DFT results

## Zr$_5$TiZn$_6$ in Cmmm
r2SCAN results
density of states within about 0.4 eV of the Fermi level: 0.484 states/eV per atom

## W4Mo3CrC8 in Amm2
r²SCAN+rVV10 results
density of states within about 0.4 eV of the Fermi level: 0.202 states/eV per atom